First-principles data

Crystal	Space group	Case	Theory	Remark	¹⁷⁷Hf isotropic hyperfine parameter a_iso [MHz]	¹⁷⁷Hf anisotropic hyperfine parameter b (A∥ = a + 2b) [MHz]
monoclinic hafnia	P21/c	Lu–Si defect pair (Lu_Hf–Si_Hf), charge 0, spin 1/2, about C1 symmetry, nucleus: Hf with 7 O at 2.02 to 2.27 Å, 2.12 Å from the atom with the most spin	DD-PBE0 on HSE06 geometries	a lower, rearranged state exists; the isotropic part lacks core polarization	-21.2	0.75
cubic yttria	-	Hf–H defect pair (Hf_Y–H_i), charge -1, spin 1/2, on the Y site with 6 O at a mean 2.28 Å, about C1 symmetry, nucleus: Hf with 6 O at 2.06 to 2.14 Å, part of the defect, 3.52 Å from the atom with the most spin	hybrid DFT (HSE06)	hardly checked against measurements for such a metal; the isotropic part lacks core polarization	13.4	0.21
zircon-type hafnium silicate	-	Ti–Y defect pair (Ti_Hf–Y_Hf), charge 0, spin 1/2, about C1 symmetry, nucleus: Hf with 8 O at 2.08 to 2.69 Å, 4.74 Å from the atom with the most spin	DD-PBE0 on HSE06 geometries	the isotropic part lacks core polarization	-6.81	0.67
HZO	Pc	Sc–Y defect pair (Sc_Hf–Y_Zr), polar orthorhombic phase, Hf and Zr in alternate (001) planes, charge -1, spin 1/2, about C1 symmetry, nucleus: Hf with 7 O at 2.04 to 2.22 Å, 2.17 Å from the atom with the most spin	DD-PBE0 on HSE06 geometries	this charge is never the stable one; the isotropic part lacks core polarization	-18.6	-0.63